Si hopping along O-Si⁴⁺-O at a thick Si(001)/SiO2 interface, model A (around 18: Si-O-Si 136° and 129°) at +0.7% strain; HSE06 (CP2K, on relaxed structures, arrangements: 3); energy difference for the hop (final minus initial): 0.780 eV